[PBE] InGaS3 (space group R3c), -0.8% biaxial strain parallel to (0001): lattice strain Δd/d0 of the (0001) planes = 0.583 %
[LDA] CSi3 (space group P-4m2), under +0.75% shear between [100] and [001]: near-Fermi-level density of states (DOS, window half-width ≈ 0.2 eV) = 0.142 states/eV per atom